{"formula": "Sr6CSeCl6", "sg": "P4/mmm", "case": "V_Cl (q = 0) (site 1 of 3), vs. pure elements, 28 atoms/cell", "xc": "vdW-DF2", "remark": "doubtful: it includes the strain energy of another functional's geometry", "ΔE_f [eV]": 4.86}